## the gas-phase protolysis Zn(C2H5)2 + HN(CH3)2 → Zn(N(CH3)2)(C2H5) + C2H6
ωB97X-D3(BJ) results
298 K reaction entropy at 1 bar: -11.1 J/(mol K)
change in zero-point energy on reaction: -2.0 kJ/mol

## OH-covered wurtzite CoO(0001) (5.7 bridging OH/nm²) as a model for the native oxide on Co, reaction [C6H6N]* + Hf(NMe2)4 → NMe2* + [C6H6N]Hf(NMe2)3 (Hf(NMe2)4 = tetrakis(dimethylamido)hafnium) at a full inhibitor layer of aniline (bound by aniline + OH* → C6H6N* + H2O; 3.6 per nm²), less one molecule per cell,, A = 1.40 nm² per cell
r2SCAN+rVV10 results
remark: not checked against measurements; a higher saddle may lie on the way; from a constrained structure, not a true saddle; the products lie above the transition state; the top may be a constrained point on the way into the layer
saddle-point energy relative to the isolated reactants: -0.56 eV

## alpha-Al2O3 (R-3c), Pt on Al's site
HSE06 hybrid DFT results
lowest stable charge state q: -3 e

## the reaction Ta(CH3)3Cl2* + Al* → Ta(CH3)3Cl* + AlCl* on Al-terminated Al3Ta(110)
harmonic transition-state theory on r2SCAN+rVV10//rev-vdW-DF2 results
remark: the same calculation in rev-vdW-DF2 missed its lab check on barriers; the path may rise further; only an estimate, as no saddle converged
log10 of the reverse rate constant in s⁻¹ at 300 °C, per site at unit coverages: -2.1

## organosilicate glass (SiCOH) with CH2 as a quarter of its bridges (modelled as Si32C16O48H32), one NH3 molecule, at one cell's bottleneck, in a ring of 8 Si, 3 C and 5 O atoms, centred 2.3 Å from the nearest atom of the undisturbed glass, closest contact H to H 1.88 Å, at the transition state
r2SCAN+rVV10 results
remark: the glass is a bond-switching model
ω$_{harm}$ of the guest (highest mode, fixed host): 3650 cm⁻¹
2nd highest harmonic vibrational wavenumber of the guest in the rigid glass: 3590 cm⁻¹
3rd highest harmonic normal-mode frequency of the gas species with the glass network fixed: 3470 cm⁻¹
guest harm. vib. freq. (4th highest, glass fixed): 1650 cm⁻¹
guest harm. vib. freq. (5th highest, glass fixed): 1620 cm⁻¹
guest harm. vib. freq. (6th highest, glass fixed): 1010 cm⁻¹

## Ga$_2$O$_3$ (C2/m), β-gallia-type structure, axes b < c < a, β = 104°, in hydrostatic tension
HSE06 on r2SCAN geometries results
remark: not checked against measurements; in r2SCAN an instability sets in before the peak
ideal isotropic tensile strength (estimated at the strain where the r2SCAN stress peaks): 18.0 GPa

## Si(111), with one F on each top Si atom, etch step (*Si)3SiF + CF3(g) → (*Si)2SiF(CF3) + *Si• (CF3• breaking the Si-Si back bond), 1.15 nm² cell
r2SCAN+rVV10 results
remark: its electronic state is in doubt
ΔZPE of reaction (separated reactants → product): 0.03 eV

## SiMe3Cl adsorbed on fluorinated rutile TiO2(110), with 5.2 terminal F and 5.2 bridging F per nm², molecularly adsorbed at 0.87 per nm²
r2SCAN+rVV10 results
remark: the surface is metastable, as it has a lower form
surface deformation energy: 0.01 eV
adsorbate strain energy (distortion/interaction analysis): 0.00 eV
interaction energy between the distorted adsorbate and distorted surface: -0.39 eV
nonlocal correlation contribution to the adsorption energy (dispersion): -0.28 eV

## Si(001)-(2×1):H surface with SB steps of the rebonded type, bare only at the reaction site, reaction SiHCl3(g) → SiHCl2* + Cl* (dissociative adsorption; SiHCl2 goes to the Ge atom and Cl to the Si atom) at two neighbouring rebonded atoms at a step's foot (bare Si and bare Ge), A = 4.73 nm² per surface cell
transition-state theory on r2SCAN+rVV10 results
remark: this method missed its lab check on barriers
common logarithm of the rate constant in s⁻¹ for the adsorbed reactant to cross the barrier at 800 °C: 11.0
common logarithm of the rate constant in s⁻¹ for the adsorbed reactant to cross the barrier at 1000 °C: 11.2

## InGaZnO$_4$ (P2/m), interstitial N atom, Ga and Zn ordered in rows, charge +1, spin 1, about Cs symmetry, nucleus: In with 6 O at 2.10 to 2.31 Å, 2.95 Å from the atom with the most spin
PBEsol on HSE06 geometries results
remark: this charge is never the stable one
e²Qq/h of ¹¹⁵In: 196 MHz
net unpaired spin inside the atomic Voronoi polyhedron: 0.010 electrons

## gas-phase dissociative ionization e⁻ + ZnMeBr → ZnMe⁺ + Br + 2 e⁻
CCSD(T)//ωB97X-D3(BJ) results
remark: not checked against measurements
thermochemical threshold at 0 K: 11.42 eV

## the reaction cyclo[CCCHCHCHCH]* → CCHCHCHCHC* on Ru(10-15)
harmonic transition-state theory on r2SCAN+rVV10//rev-vdW-DF2 results
remark: the same calculation in rev-vdW-DF2 missed its lab check on barriers
200 °C forward rate constant, log10(k/s⁻¹): 8.3
300 °C forward rate constant, log10(k/s⁻¹): 9.2
400 °C forward rate constant, log10(k/s⁻¹): 9.9
log10 k$_b$(300 °C) in s⁻¹, backward reaction: 1.8